4H-SiC (space group P63mc), vanadium dopant on a silicon site paired with a missing silicon atom, 4H polytype, charge -1, spin 1, on the hexagonal site of Si and the quasi-cubic site of Si, about Cs symmetry, nucleus: C with 3 Si at 1.84 Å, with the most spin | DFT-HSE06 | isotropic ¹³C hyperfine coupling a: 66.8 MHz | axial ¹³C hyperfine coupling b (A∥ = a + 2b): 26.4 MHz | net spin on the atom (in its Voronoi cell): 0.605 electrons | net s spin on the atom (in its PAW sphere): 0.029 electrons | net p spin on the atom (in its PAW sphere): 0.301 electrons
monoclinic HfO2, Si_Hf-Ti_Hf, charge +1, spin 1/2, about C1 symmetry, nucleus: Hf with 7 O at 2.01 to 2.35 Å, 2.35 Å from the atom with the most spin | DD-PBE0 on HSE06 geometries (remark: a lower, rearranged state exists; the isotropic part lacks core polarization) | isotropic ¹⁷⁷Hf hyperfine coupling a: -21.3 MHz | axial ¹⁷⁷Hf hyperfine coupling b (A∥ = a + 2b): -0.93 MHz
pristine (110) facet of Ta, ordered monolayer of the amine C12H27N (R-NH2 → RNH2*, R = dodecyl), coverage 5.21 molecules nm⁻², 2 per surface cell | r²SCAN+rVV10 on rev-vdW-DF2 geometries (remark: not checked against measurements) | reaction energy per molecule (from the uncoated surface and the gas, negative if favourable): -1.93 eV | work function of the uncoated surface: 5.00 eV
α-quartz SiO2(10-10) with 7.6 vicinal silanols per nm², C atom (bonded to 3 H and Al; C-Al 1.95 Å) of intact adsorbed AlMe2Cl, surface coverage 0.76 nm⁻² | r²SCAN ΔSCF on r²SCAN+rVV10 geometries (remark: its lab check passed, but had no case like this) | core-level C 1s binding energy (from the vacuum level of the adsorbate-free surface, calibrated to one measured line): 288.61 eV
Ni(PF3)3 on Al-terminated NiAl(100) | rev-vdW-DF2 (remark: some starts fell apart, so it may be short-lived) | shortest bond from adsorbate Ni to surface Al: 2.60 Å | shortest bond from adsorbate F to surface Al: 1.99 Å | longest Ni-P bond length within the adsorbate: 2.09 Å | longest F-P bond length within the adsorbate: 1.74 Å
InAlP2 (space group P-4m2), Bi on Al's site | r²SCAN with HSE06 band edges (remark: such peaks were too low in GaN) | emission peak if radiative (electron capture at charge +1): 1.16 eV
gas-phase reaction Hf(CH3O)3Cp + SiF(OH)(OSiH3)2 → Hf(OSiF(OSiH3)2)(CH3O)2Cp + CH3OH, second reactant: a molecular model of a silanol beside a fluoride; surface modeled: silica | ωB97M-V//ωB97X-D3(BJ) (remark: not checked against measurements) | Gibbs energy of reaction at 100 °C and 1 bar: -19.3 kJ/mol | Gibbs energy of reaction at 200 °C and 1 bar: -14.2 kJ/mol | Gibbs energy of reaction at 300 °C and 1 bar: -9.0 kJ/mol | Gibbs energy of reaction at 400 °C and 1 bar: -3.9 kJ/mol
wurtzite Ga0.67Sc0.33N(0001) film sandwiched between two Ir(111) electrodes under short-circuit boundary conditions, 8 cation layers, cation-ordered alloy with the minority species in zigzag chains, face-centered cubic Ir strained into lattice match with the film, sharp-interface monodomain model, layers indexed from the interface at the tail of P | r²SCAN+rVV10 (remark: not checked against measurements) | density of states at the Fermi level in cation plane 1: 0.056 per eV per cation | density of states at the Fermi level in cation plane 2: 0.0049 per eV per cation | density of states at the Fermi level in cation plane 3: 0.00069 per eV per cation | density of states at the Fermi level in cation plane 4: 0.00013 per eV per cation | density of states at the Fermi level in cation plane 5: 0.00032 per eV per cation | density of states at the Fermi level in cation plane 6: 0.0021 per eV per cation
aqueous-phase [Fe(H3SiO4)(OH)(H2O)4], octahedral, quintet, ligand bound by 1 O, protonated at O ×3; ligand, in any protonation state: silicate | B3LYP-D4/C-PCM with no outer waters | bond length from Fe to the ligand's O: 2.130 Å | bond length from Fe to hydroxide: 1.992 Å | shortest bond length from Fe to water: 2.201 Å | longest bond length from Fe to water: 2.313 Å
amorphous Ga-Zn-O with Ga:Zn = 1:2, O atom (neighbours Ga at 1.84 Å (which has 4 O), Zn at 1.92 Å (3 O), Zn at 1.93 Å (4 O); 2.74 Å from the defect) at an O vacancy with one H 2.1 Å away (charge 0; as H on metal; the missing O was bonded to 1 Ga and 3 Zn; the metals nearest to the vacant site are Ga at 1.7 Å, Zn at 2.1 Å, Zn at 2.4 Å, Zn at 2.4 Å and Zn at 3.3 Å) | HSE06 on r²SCAN geometries (remark: not checked against measurements; a learned potential made the glass; it may ionize in a larger cell; this form is never the stable one in HSE06) | isotropic ¹⁷O hyperfine coupling: -119 MHz | principal ¹⁷O hyperfine value (smallest in size): -110 MHz | principal ¹⁷O hyperfine value (middle in size): -110 MHz | principal ¹⁷O hyperfine value (largest in size): -136 MHz
N vacancy with 2 F atoms added near the interface between Si3N4 and the polar faces of GaN, d = 1.4 Å into GaN, interface 1: Ga-polar GaN(0001)/Si3N4 | DFT-HSE06 (remark: one site in one model; the defect moves or rebonds away from this site; not checked against measurements) | passivation reaction energy (negative if exothermic) exchanging atoms with F2 molecules (Fermi level at mid-gap of GaN): -7.04 eV | passivation reaction energy (negative if exothermic) from 2 HF, releasing H2 (Fermi level at mid-gap of GaN): -1.23 eV
interstitial H near the Ge(001)/Al2O3 interface, 1.8 Å into the amorphous Al2O3 from interface 1, the upper (001) face of Ge against Al2O3, bonded to 1 O at charge +1, bonded to 1 O at charge -1 | HISS (remark: one site in one model; shallow levels aren't counted; the H stays a proton, with its electrons on the stack's own atoms) | stable charge with the Fermi level at the VBM of Ge: 1 e | stable charge with the Fermi level at the CBM of Ge: -1 e
a Si dangling bond (backed by three Si) with added F near the interface of HfSiO4 on Si(001), 0.6 Å into the Si from interface 2, the lower (001) face of Si against HfSiO4 | DFT-r2SCAN (remark: one site in one model; the site was built around H, so may be tight; a lower structure may be missing; not checked against measurements) | binding energy (positive if bound) relative to a free F atom (charge 0 before and after): 5.79 eV | binding energy (positive if bound) relative to a free F atom (Fermi level at the VBM of Si): 5.79 eV | binding energy (positive if bound) relative to a free F atom (Fermi level at mid-gap of Si): 5.79 eV | binding energy (positive if bound) relative to a free F atom (Fermi level at the CBM of Si): 5.62 eV
zinc-blende GaAs (space group F-43m), Se on As's site next to a vacancy of Ga, charge -1, spin 1/2, about Cs symmetry, nucleus: Ga with 4 As at 2.43 to 2.48 Å, 2.43 Å from the atom with the most spin, mean of 2 alike | PBEsol on HSE06 geometries (remark: probably depends on the cell's size; rough, as it's sensitive to the k-mesh; the isotropic part lacks core polarization) | isotropic ⁶⁹Ga hyperfine coupling a: -10.1 MHz | axial ⁶⁹Ga hyperfine coupling b (A∥ = a + 2b): 1.76 MHz
amorphous In-Ga-O with In:Ga = 3:1, In atom (bonded to 5 O; 3.47 Å from the defect) at an O vacancy (charge +2; the missing O was bonded to 4 In; nearest metals In at 2.5 Å, In at 2.6 Å, In at 2.7 Å, In at 2.8 Å and Ga at 2.9 Å) | HSE06 on r²SCAN geometries (remark: such values missed their lab check, which had only other elements; a learned potential made the glass) | quadrupole coupling C_Q of ¹¹⁵In: -152 MHz
Pt substituting for W in amorphous Ni55W45, arithmetic mean over sites | RPBE on r²SCAN geometries (remark: not checked against measurements; a learned potential made the glass; only 1 site gave a value; sites were chosen for an easy hop of the host's atom) | binding energy to a neighbouring W vacancy (positive if they attract): 0.15 eV | barrier to hop into a neighbouring W vacancy: 0.44 eV
wurtzite GaN (space group P63mc), P on N's site next to interstitial Be, charge +2 | DFT-r2SCAN | Bader charge of Ga (one atom 3.0 Å from the defect's centre): 1.46 e | Bader charge of Ga (mean over 2 atoms 3.4 Å from the defect's centre): 1.59 e | Bader charge of Ga (one atom 3.5 Å from the defect's centre): 1.47 e | Bader charge of N (one atom 4.2 Å from the defect's centre): -1.60 e
a shorted capacitor of polar (Pca21) HfO2 (001) between N-ended HfN(111) electrodes, 8 cation planes thick, rock-salt HfN strained to fit the film, abrupt single-domain model, polarization counted from cubic fluorite, at the interface that the polarization points away from | r²SCAN+rVV10 (remark: not checked against measurements; the electrode is strained by up to 5.8%; an electrode reconstructed; the film reconstructed here) | distance from the film's outermost cations to the electrode's first plane: 3.72 Å | buckling of the electrode's first plane: 2.45 Å | Bader charge of the nearer half of the electrode: 2.57 e/nm² | mean Bader charge of the film's outermost O: -1.30 e | greatest height of the film's O beyond its outermost cations: 1.65 Å
Hf0.5Zr0.5O2, tetragonal, S.G. P42/nmc, polar-phase (101) in-plane lattice, ε_∥ = +2%, this phase in its lowest-energy epitaxial orientation, single quasirandom Hf16Zr16O64 supercell | DFT (LDA) (remark: the same calculation in r2SCAN+rVV10 missed its lab check; the tetragonal cell is distorted, and is tetragonal only on average) | energy relative to the polar Pca21 film: 28.7 meV per formula unit
cubic AlAs (space group F-43m), constant hydrostatic P = 4 GPa, tension ∥ [111], other σ_ij relaxed, σ and ε referenced to the state under P alone | RPBE | true tensile stress (at 15% tensile strain): 15.7 GPa | true tensile stress (at 17.5% tensile strain): 16.6 GPa | true tensile stress (at 20% tensile strain): 16.8 GPa | true tensile stress (at 22.5% tensile strain): 16.2 GPa
beta-Ga2O3, Ge_Ga-O_i, charge 0, spin 1/2, on the Ga site with 4 O at a mean 1.84 Å, about C1 symmetry, nucleus: Ga with 6 O at 1.94 to 2.10 Å, 2.9 Å from the atom with the most spin | PBEsol on HSE06 geometries (remark: this charge is never the stable one; the isotropic part lacks core polarization) | isotropic ⁶⁹Ga hyperfine coupling a: -23.5 MHz | axial ⁶⁹Ga hyperfine coupling b (A∥ = a + 2b): -0.47 MHz
gas-phase protolysis Ti(N(CH3)2)2Cl2 + HCOOH → Ti(N(CH3)2)2(HCOO)Cl + HCl | transition-state theory with Eckart tunneling on r²SCAN-D4//ωB97X-D3(BJ) (remark: the same calculation in ωB97M-V missed its lab check on rates; a lower saddle may exist) | log10 of the rate constant in cm³ molecule⁻¹ s⁻¹ (100 °C, high-pressure limit): -14.9 | log10 of the rate constant in cm³ molecule⁻¹ s⁻¹ (200 °C, high-pressure limit): -15.0 | log10 of the rate constant in cm³ molecule⁻¹ s⁻¹ (300 °C, high-pressure limit): -15.0 | log10 of the rate constant in cm³ molecule⁻¹ s⁻¹ (400 °C, high-pressure limit): -15.0
SiH3SiH2 adsorbed on the PF3-precovered Si-terminated CoSi2(111) surface (1.8 PF3/nm²), surface cell area 1.12 nm² | rev-vdW-DF2 (remark: this method missed its lab check on clean surfaces; an adsorbed state may be short-lived; a bond is so stretched that an adsorbate may be little more than its pieces) | change in adsorption energy from the clean surface (positive if weaker): 0.44 eV
gas-phase activation of HF by Rh(Me-amd)(CO)2 to give the oxidative addition product RhH(Me-amd)F(CO)2, Me-amd: N,N'-dimethylacetamidinate | ωB97X-D3(BJ) | Hirshfeld charge on the Rh in the first reactant: 0.22 e | F-H distance (reacting bond in the second reactant): 0.93 Å | F-H Mayer bond order (reacting bond in the second reactant): 0.97 | Hirshfeld charge on the F in the second reactant: -0.22 e